Simulation summary

Compound  Symmetry  measured  Functional  Raman shift Δν̃ of the most intense peak [1/cm]  Strongest Raman peak area as % of total spectral area  Raman efficiency (strongest line) [×10⁻⁹ per cm per sr]  sum of the scattering efficiencies of all Raman lines [×10⁻⁹ per cm per sr]  Average electronic dielectric constant
4H-lead diiodide  -  PbI2 (P-3m1): electronic permittivity = 5.9 (along c, infrared reflectivity)  r2SCAN+rVV10 and r2SCAN  96  79  2500  3100  5.60
GaSbO4  I41md  -  r2SCAN meta-GGA  667  36  83  230  4.08
sodium yttrium borohydride  C222_1, #20  -  r2SCAN meta-GGA  2317  10  63  640  2.33
Mg2MoO4(SeO3)  P2_1, #4  -  r2SCAN meta-GGA  963  20  130  660  3.06